Calculated properties

Task: estimate the PBE0-D3(BJ) result for gaseous SiH3(iPr).
Answer: molecular dipole moment 0.90 D, energy of the highest occupied molecular orbital -8.12 eV, theoretical frontier orbital energy gap 7.92 eV, ZPVE 309.8 kJ/mol, absolute entropy at 298 K (standard state) 327 J/(mol K) and harmonic IR peak position of the most intense band 2205 cm-1

Task: estimate the HSE06 on r2SCAN geometries result for the coherent (111) twin boundary in cubic AlN (F-43m) (rotational twin, periodic images 36 Å apart) (remark: not checked against measurements).
Answer: theoretical reference band gap, defect-free bulk 4.544 eV

Q: What does RPBE//rev-vdW-DF2 give for the splitting of adsorbed SiH₂N(C(CH₃)(NCH₃))(CH₃) into surface-bound SiH₂ and N,N'-dimethylacetamidinate fragments on the NiSi(111) face terminated by both nickel and silicon (Me-amd: N,N'-dimethylacetamidinate)?
A: The forward activation barrier from the adsorbed reactant is 0.61 eV.

Task: estimate the r²SCAN result for cobalt at the asymmetric Σ9 (111)/(-1-15)[1-10] tilt boundary in face-centered cubic copper (most stable site, solute coverage of 1 atom per 1.00 nm²).
Answer: shortest Co-Cu distance from the solute 2.43 Å, q_Bader of the Co solute 0.20 e, on-site moment of the Co solute by Hirshfeld population analysis 1.86 μ_B and Voronoi polyhedral volume of the Co solute atom 11.9 Å³